Computed values

Crystal, System, Method, Remark, Result
O vacancy with added H and F near the interface of Si4O5N2 on Si(001), 0.3 Å into the amorphous Si4O5N2 from interface 1, r2SCAN, one site in one model; its depth differs with its charge; not checked against measurements, "H + F binding energy vs. free atoms, positive when bound, at fixed charge state 0 7.97 eV; binding energy (positive if bound) relative to a free H atom and a free F atom (Fermi level at the VBM of Si) 7.97 eV; binding energy (positive if bound) relative to a free H atom and a free F atom (Fermi level at mid-gap of Si) 7.97 eV; binding energy (positive if bound) relative to a free H atom and a free F atom (Fermi level at the CBM of Si) 7.97 eV"
regular Si-Si bond with added H and F near the interface of SiO2 on Si(001) (model 3), 1.6 Å into the Si from interface 1, HSE06, one site in one model; the defect moves or rebonds away from this site; its depth differs with its charge; not checked against measurements, "H + F binding energy vs. free atoms, positive when bound, at fixed charge state +1 7.36 eV"
"vacant O site with H and F introduced, near the interface of amorphous SiO₂ on amorphous InGaZnO₄", 1.6 Å into the amorphous SiO2 from interface 1, HISS, one site in one model; not checked against measurements, "H + F binding energy vs. free atoms, positive when bound, at fixed charge state 0 7.96 eV"